With r2SCAN+rVV10, we obtain for tetragonal (P42/nmc) Hf<sub>0.5</sub>Zr<sub>0.5</sub>O<sub>2</sub> co-doped with La on 12.5% and Si on 6.25% of the cation sites, with compensating vacancies on 3.12% of the O sites (0 GPa, Hf<sub>13</sub>Zr<sub>13</sub>La<sub>4</sub>Si<sub>2</sub>O<sub>62</sub> quasirandom supercell, single configuration) (remark: the tetragonal cell is distorted, and is tetragonal only on average) an average Bader charge per La atom of 2.15 e, an average Bader charge per Hf atom of 2.73 e, an average Bader charge per Zr atom of 2.68 e, an average Bader charge per Si atom of 3.31 e and an average Bader charge per O atom of -1.38 e.
With r2SCAN+rVV10, we obtain for the reaction MoO2Cl2 → MoOCl2* + O* at a full inhibitor layer of butylphosphonic acid (bound by BuPO3H2 → PC4H10O3* + ½ H2; 5.7 per nm²) on clean Ru(0001) surface (slab cell with a surface area of 1.57 nm²) (remark: not checked against measurements; an inhibitor lifts off the surface, over an unknown barrier; includes a rearrangement of the surface; other bonds change too; the inhibitors move aside, over an unknown barrier; the reference layer relaxed to a lower form; the top may be a constrained point on the way into the layer) a TS energy relative to separated reactants of 1.76 eV and an E<sub>TS</sub>(inhibited) − E<sub>TS</sub>(uninhibited), each at its best site of 4.82 eV.
Calculations on an O atom (neighbours Ga at 1.89 Å (which has 3 O), Ga at 1.91 Å (4 O), Ga at 2.04 Å (5 O); 2.72 Å from the defect) at an O vacancy holding one H (charge 0; as H on metal; the missing O was bonded to 3 Ga; nearest metals Ga at 1.8 Å, Ga at 2.0 Å, Ga at 2.7 Å, Ga at 3.1 Å and Ga at 3.4 Å) in amorphous In-Ga oxide (In:Ga = 1:5) with LAK on r2SCAN geometries (remark: not checked against measurements; a learned potential made the glass; this form is never the stable one in HSE06) yield a one-third of the trace of the ¹⁷O hyperfine tensor of -94.0 MHz, a ¹⁷O hyperfine principal value (smallest in magnitude) of -82.0 MHz, an intermediate-magnitude principal component of the oxygen-17 hyperfine interaction of -82.0 MHz and a largest-magnitude principal component of the oxygen-17 hyperfine interaction of -117 MHz.
With r2SCAN, we obtain for the C–C complex (C<sub>O</sub>–C<sub>O</sub>) in alpha-quartz SiO<sub>2</sub> (#154) (charge -1, C1 symmetry, atom: the other of the defect's two C, with 1 C and 2 Si as neighbours) a single-atom spring constant k<sub>max</sub> along the stiffest direction with all other atoms clamped of 40.6 eV/Å², a second-largest eigenvalue of the single-atom Hessian (all other atoms frozen) of 32.6 eV/Å² and an on-site force constant along the softest direction (all other atoms fixed) of 7.51 eV/Å².
Calculations on the gas-phase dissociative electron attachment e⁻ + NEtMe → NEt⁻ + CH3 (parent molecule: ethylmethylaminyl radical) with CCSD(T)//ωB97X-D3(BJ) (remark: not checked against measurements; spin-contaminated) yield a thermochemical threshold at 0 K of 2.88 eV.
With transition-state theory on optB88-vdW//r2SCAN+rVV10 (no better than guessing on published processes), we obtain for the initial uptake of triisobutylaluminium with no inhibitor on clean Ru(0001) vs. amorphous SiO<sub>2</sub> with 4.1 OH/nm² (precursor supplied at 10 Pa) (remark: r2SCAN+rVV10 missed its lab check on sticking probabilities; first steps on ideal surfaces, not a film's selectivity; one patch of a glass that a learned potential made; the slab has a lower form; this approach missed its lab check on selectivity; uptake on Ru(0001) may be too high) a log10 of the Ru(0001)/SiO<sub>2</sub> uptake rate ratio at 150 °C of 0.0, a log10 of the Ru(0001)/SiO<sub>2</sub> uptake rate ratio at 250 °C of 0.0 and a log10 of the Ru(0001)/SiO<sub>2</sub> uptake rate ratio at 350 °C of 0.0.
Calculations on the reaction [VO(OH)<sub>3</sub>] + C<sub>3</sub>H<sub>4</sub>O<sub>4</sub> ⇌ [VO(C<sub>3</sub>H<sub>2</sub>O<sub>4</sub>)(OH)(H<sub>2</sub>O)<sub>2</sub>] in aqueous solution (ligand, in any protonation state: malonate) with LC-ωPBE-D3(BJ)/SMD//B3LYP-D4 with no outer waters (remark: not checked against measurements, and ωB97M-V/SMD's mean absolute error on binding constants is 8.1 log units) yield a log10 equilibrium constant (25 °C) of -5.2.
Calculations on an In atom (neighbours O at 2.03, 2.12, 2.12, 2.35, 2.38 and 2.54 Å; nearest metal Zn at 3.15 Å; 4.85 Å from the defect) at an O vacancy (charge +1; the missing O was bonded to 4 In; nearest metals In at 1.9 Å, In at 2.2 Å, In at 2.7 Å, In at 2.7 Å and Zn at 3.1 Å) in amorphous In-Zn-O with In:Zn = 1:1 with LAK on r2SCAN geometries (remark: not checked against measurements; a learned potential made the glass; it may ionize in a larger cell; the isotropic part lacks core polarization; this form is never the stable one in HSE06) yield a ¹¹⁵In hyperfine tensor average (A<sub>xx</sub> + A<sub>yy</sub> + A<sub>zz</sub>)/3 of 62.5 MHz, a ¹¹⁵In A-tensor principal value (smallest by absolute value) of 61.4 MHz, a principal value of A(¹¹⁵In) with the second-largest magnitude of 61.5 MHz and a principal hyperfine parameter A<sub>ii</sub> of ¹¹⁵In (largest in magnitude) of 64.5 MHz.
With transition-state theory on r2SCAN+rVV10, we obtain for the reaction [C9H15N2]* + Hf(NMe2)4 → NMe2* + [C9H15N2]Hf(NMe2)3* (Hf(NMe2)4 = tetrakis(dimethylamido)hafnium) at a full inhibitor layer of 1,3-diisopropylimidazol-2-ylidene (bound by IiPr → C9H15N2* + ½ H2; 1.3 per nm²) on clean W(110) surface (at a gas pressure of 10 Pa, in a 1.48 nm² simulation cell) (remark: not checked against measurements; from a constrained structure, not a true saddle; with estimated vibrations) a log10 of the pre-exponential factor for the reaction from the adsorbed state in s⁻¹ at 250 °C of 8.5 and a log10 of the rate constant from the adsorbed state in s⁻¹ at 250 °C of -19.7.
With RPBE//rev-vdW-DF2, we obtain for Al(N(CH3)2)2(CH3) adsorbed on Al-terminated Al3Ta(110) (remark: the same calculation in rev-vdW-DF2 missed its lab check) an energy of adsorption (negative = exothermic) of -1.32 eV and a formation energy referenced to solid Al and gas-phase CH<sub>4</sub>, NH<sub>3</sub> and H<sub>2</sub> of 3.60 eV.
Calculations on RhF<sub>3</sub> adsorbed on Si-terminated MnP-type RhSi(011) (axes b < a < c) with rev-vdW-DF2 yield a d<sub>min</sub>(Rh–Si), adsorbate Rh to surface Si of 2.49 Å, a shortest adsorbate-surface Rh-Rh bond length of 2.79 Å, a d<sub>min</sub>(F–Si), adsorbate F to surface Si of 1.71 Å and a max. Rh-F bond length (adsorbate) of 2.12 Å.
Calculations on Cu on Si's site in 3C-SiC (F-43m) (neutral, 3 unpaired electrons) with HSE06 (partly with r2SCAN force constants) + T-matrix and Boltzmann transport (remark: the same calculation in r2SCAN missed its lab check; leaves out scattering by the defect's spin or reorientation; may not be converged in the phonon mesh; from a small supercell, whose images affect the defect strongly) yield a κ<sub>L</sub> at 300 K with 1 × 10¹⁷ defects/cm³ of 538 W/m·K, a κ<sub>lat</sub>(300 K) at a defect concentration of 1×10¹⁸ cm⁻³ of 516 W/m·K, a phononic thermal conductivity at 300 K with 1 × 10¹⁹ defects per cubic centimetre of 423 W/m·K, a lattice thermal conductivity κ<sub>L</sub> (300 K, 1e20 defects/cm³) of 240 W/m·K and a phonon thermal conductivity at 300 K and a defect density of 1 × 10²¹ cm⁻³ of 104 W/m·K.
With r2SCAN, we obtain for fcc Ir(100) surface covered by a thin SiO<sub>2</sub> layer quenched from the melt (layer loading 38 atoms per square nanometre, mean of 2 model structures, 118 Å² cell in plane) (remark: not checked against measurements; a learned potential made the layer) a k∥-conserving fraction of electron reflection of 0.46 and an interband share of electron reflection of 0.40.
With r2SCAN, we obtain for an O atom (bonded to 2 In, 1 Ga and 1 Zn; 3.32 Å from the defect) at interstitial H (charge +1; as a hydroxyl; nearest metals Zn at 2.2 Å, Zn at 2.5 Å, In at 2.6 Å, In at 2.7 Å and Ga at 2.9 Å) in a-In–Ga–Zn–O with cation ratio In:Ga:Zn = 5:1:6 (remark: such values missed their lab check; a learned potential made the glass) a ¹⁷O quadrupole coupling C_Q (eQV_zz/h) of -2.81 MHz and an electric-field-gradient (EFG) asymmetry η of 0.88.
Calculations on a Zn atom (bonded to 4 O; 3.39 Å from the defect) at interstitial H (charge -1; as H on metal; nearest metals Ga at 1.6 Å, Ga at 1.8 Å, Ga at 2.6 Å, Zn at 2.7 Å and Zn at 3.4 Å) in low-density non-crystalline InGaZnO<sub>4</sub> (mass density 5.24 g/cm³) with HSE06 on r2SCAN geometries (remark: such values missed their lab check; a learned potential made the glass; usually not the lowest form at this charge) yield a zinc-67 quadrupolar coupling C_Q of -9.5 MHz.
With rev-vdW-DF2, we obtain for Si-terminated NiSi<sub>2</sub>(111) with one Ni atom 3.8 Å below the surface replaced by Ru (remark: this method missed its lab check on pure metals) a ΔE for host + Ru(s) → host with Ru replacing one Ni + Ni(s, ferromagnetic) of -0.26 eV.
Calculations on the electron-induced dipolar dissociation of gaseous SiCl<sub>2</sub>(NH<sub>2</sub>)<sub>2</sub> into Cl⁻ and SiCl(NH<sub>2</sub>)<sub>2</sub>⁺ with B2GP-PLYP-D3(BJ)//ωB97X-D3(BJ) (remark: not checked against measurements) yield a thermochemical threshold at 0 K of 7.50 eV.
Calculations on P42/nmc tetragonal HfO<sub>2</sub>, Sm on 6.25% of cation sites, compensating O vacancies on 1.56% of O sites (0 GPa, Hf<sub>30</sub>Sm<sub>2</sub>O<sub>63</sub> quasirandom supercell, single configuration) with LDA (remark: not checked against measurements; the tetragonal cell is distorted, and is tetragonal only on average) yield a smallest of the three pseudocubic lattice parameters of 5.043 Å, a middle pseudocubic lattice parameter of 5.052 Å and a length of the longest pseudocubic cell edge of 5.093 Å.
Calculations on diamond-structure Ge (Fd-3m) in which N replaces 0.781% of the atoms (N_N = 3.4×10²⁰ cm⁻³) (neutral dopants on a regular lattice, r2SCAN cell of the dopant-free crystal, SOC off, L valley used for the CBM) with TASK on r2SCAN geometries (remark: not checked against measurements; the band edge that is followed isn't the host's outermost in this method) yield a computed change in the gap between the host-like VBM and CBM on doping of 0.019 eV.
With rev-vdW-DF2, we obtain for an adlayer of CHC on Si-terminated PtSi(011) (axes b < a < c) (1.58 nm² cell) an eΦ at an adsorbate coverage of 6.3 per nm² of 3.73 eV and a mean net charge per adsorbate from Bader analysis, coverage 6.3 per nm² of -0.77 e.
With r2SCAN-D4//ωB97X-D3(BJ), we obtain for the gas-phase dissociative electron attachment e⁻ + ZrCl2(NEt2) → ZrCl2⁻ + NEt2 (remark: not checked against measurements) a thermochemical threshold at 0 K of 2.61 eV.
Calculations on wurtzite GaN with B on 4.17% of the cation sites (stress-free, one quasi-random Ga46B2N48 cell, uniform polarization reversal through the layered hexagonal structure) with r2SCAN yield a spontaneous polarisation along c, taken as half the switched charge of 135.9 μC/cm2.
Calculations on gaseous Rh(EtCp)(C2H4) (name: (ethylcyclopentadienyl)(ethylene)rhodium) with binary-encounter-Bethe (BEB) theory on Hartree-Fock orbitals with an ωB97M-V threshold (remark: not checked against measurements; Hartree-Fock's electronic state may differ from DFT's) yield a total electron-impact ionization cross section Q<sub>ion</sub>(8 eV) of 0.339 Å², a total electron-impact ionization cross section Q<sub>ion</sub>(10 eV) of 1.01 Å², a total electron-impact ionization cross section Q<sub>ion</sub>(12 eV) of 2.26 Å², a total electron-impact ionization cross section Q<sub>ion</sub>(15 eV) of 4.85 Å², a total electron-impact ionization cross section Q<sub>ion</sub>(20 eV) of 10.3 Å² and a total electron-impact ionization cross section Q<sub>ion</sub>(30 eV) of 18.6 Å².
With ωB97X-D3(BJ), we obtain for gaseous RhMeF (name: fluoro(methyl)rhodium) a Hirshfeld partial charge on rhodium of 0.46 e, a Hirshfeld charge of the methyl ligand of -0.10 e, a Hirshfeld partial charge on fluorine of -0.36 e, an unpaired spin population on rhodium from Hirshfeld analysis of 0.96, a net Hirshfeld spin population (α − β) on Me of 0.02 and an unpaired spin population on fluorine from Hirshfeld analysis of 0.02.